Calculated properties

* Ti5Sb (Cmmm), (010) surface, 13.0 Å film: LDA work function 4.35 eV
* potassium octahydrotriborate (Cmcm): r²SCAN computed widest gap near the Fermi level 6.206 eV, computed gap between filled and empty levels 6.206 eV
* RbNa2P (Pmmn): r²SCAN shear modulus (Hill average) 9.57 GPa, Young's modulus (Hill average) 24.19 GPa, Poisson's ratio (Hill average) 0.263, longitudinal speed of sound in a polycrystal 3.638 km/s, transverse speed of sound in a polycrystal 2.062 km/s, elastic Debye temperature 219.8 K
* Ti3VAl2C2 (P-3m1), substitutional Ta on the Ti site (site 3 of 3), 16.7% Ta doping: r²SCAN density of states within about 0.4 eV of the Fermi level 0.410 states/eV per atom